Simulation summary

TlGaSe2 [I4/mcm, #140] was studied in DD-r²SCANH with spin-orbit coupling, where its minimum direct energy gap less the fundamental gap with the dielectric-dependent hybrid DD-r²SCANH equals 0.00 eV. Within DD-r²SCANH, Mg4TiN4 [P-1, #2] is found to have a minimum direct energy gap less the fundamental gap with the dielectric-dependent hybrid DD-r²SCANH of 0.13 eV. B-type Y2O3 was studied in DD-r²SCANH with spin-orbit coupling, where its minimum direct energy gap less the fundamental gap with the dielectric-dependent hybrid DD-r²SCANH equals 0.21 eV. Within DD-r²SCANH, CsNdS2 [P63/mmc, #194] (remark: 4f levels left out) is found to have a minimum direct energy gap less the fundamental gap with the dielectric-dependent hybrid DD-r²SCANH of 0.43 eV. Within DD-r²SCANH with spin-orbit coupling, MgZnSi2P4 [I-4, #82] is found to have a minimum direct energy gap less the fundamental gap with the dielectric-dependent hybrid DD-r²SCANH of 0.00 eV. HgO [P3221, #154] was studied in DD-r²SCANH with spin-orbit coupling, where its minimum direct energy gap less the fundamental gap with the dielectric-dependent hybrid DD-r²SCANH equals 0.20 eV. MgSn2O5 [Cmcm, #63] was studied in DD-r²SCANH with spin-orbit coupling, where its minimum direct energy gap less the fundamental gap with the dielectric-dependent hybrid DD-r²SCANH equals 0.17 eV. Within DD-r²SCANH with spin-orbit coupling, Zn2GeSiN4 [P21] is found to have a minimum direct energy gap less the fundamental gap with the dielectric-dependent hybrid DD-r²SCANH of 0.00 eV. Mg2Cd2Te3Se [C2, #5] was studied in DD-r²SCANH with spin-orbit coupling, where its minimum direct energy gap less the fundamental gap with the dielectric-dependent hybrid DD-r²SCANH equals 0.00 eV. ZnSiAsP [I212121, #24] was studied in DD-r²SCANH with spin-orbit coupling, where its minimum direct energy gap less the fundamental gap with the dielectric-dependent hybrid DD-r²SCANH equals 0.08 eV. Within DD-r²SCANH with spin-orbit coupling, ScInS3 [Cmc21, #36] is found to have a minimum direct energy gap less the fundamental gap with the dielectric-dependent hybrid DD-r²SCANH of 0.09 eV. RbSbF6 [R-3] was studied in DD-r²SCANH with spin-orbit coupling, where its minimum direct energy gap less the fundamental gap with the dielectric-dependent hybrid DD-r²SCANH equals 0.09 eV. Within DD-r²SCANH with spin-orbit coupling, BiGaO3 [Pcca] is found to have a minimum direct energy gap less the fundamental gap with the dielectric-dependent hybrid DD-r²SCANH of 0.06 eV. SnTa2O6 [C2/c, #15] was studied in DD-r²SCANH with spin-orbit coupling, where its minimum direct energy gap less the fundamental gap with the dielectric-dependent hybrid DD-r²SCANH equals 0.02 eV. Within DD-r²SCANH with spin-orbit coupling, Ag2MgGeSe4 [Pc, #7] is found to have a minimum direct energy gap less the fundamental gap with the dielectric-dependent hybrid DD-r²SCANH of 0.00 eV. Within DD-r²SCANH with spin-orbit coupling, LiAuS [Fddd] is found to have a minimum direct energy gap less the fundamental gap with the dielectric-dependent hybrid DD-r²SCANH of 0.00 eV. CsAg3Se2 [C2/m] was studied in DD-r²SCANH with spin-orbit coupling, where its minimum direct energy gap less the fundamental gap with the dielectric-dependent hybrid DD-r²SCANH equals 0.00 eV. Zr3N4 [Pnma] was studied in DD-r²SCANH with spin-orbit coupling, where its minimum direct energy gap less the fundamental gap with the dielectric-dependent hybrid DD-r²SCANH equals 0.03 eV. Within DD-r²SCANH with spin-orbit coupling, MgCd2ZnTe4 [I-4, #82] is found to have a minimum direct energy gap less the fundamental gap with the dielectric-dependent hybrid DD-r²SCANH of 0.00 eV. Within DD-r²SCANH with spin-orbit coupling, MgCdSe2 [P-4m2, #115] is found to have a minimum direct energy gap less the fundamental gap with the dielectric-dependent hybrid DD-r²SCANH of 0.00 eV. CuAlSeS [I212121, #24] was studied in DD-r²SCANH with spin-orbit coupling, where its minimum direct energy gap less the fundamental gap with the dielectric-dependent hybrid DD-r²SCANH equals 0.00 eV. Within DD-r²SCANH with spin-orbit coupling, monazite-type LaAsO4 [P21/c] is found to have a minimum direct energy gap less the fundamental gap with the dielectric-dependent hybrid DD-r²SCANH of 0.12 eV. Ba2SiSe4 [P21/m] was studied in DD-r²SCANH with spin-orbit coupling, where its minimum direct energy gap less the fundamental gap with the dielectric-dependent hybrid DD-r²SCANH equals 0.00 eV. ZnInAsTe [Pmn21, #31] was studied in DD-r²SCANH with spin-orbit coupling, where its minimum direct energy gap less the fundamental gap with the dielectric-dependent hybrid DD-r²SCANH equals 0.00 eV.